{"formula": "an O vacancy with added H near the interface of orthorhombic Hf0.5Zr0.5O2(100) on amorphous SiO2", "case": "5.9 Å into the orthorhombic Hf0.5Zr0.5O2 from interface 1", "xc": "r²SCAN", "remark": "one site in one model; the passivant doesn't stay bonded at the defect; a nearby site is lower; a lower state of another sort isn't counted; its depth differs with its charge; not checked against measurements", "binding energy (positive if bound) relative to interstitial H 6.2 Å into the orthorhombic Hf0.5Zr0.5O2 (Fermi level at the VBM of orthorhombic Hf0.5Zr0.5O2) [eV]": -0.14}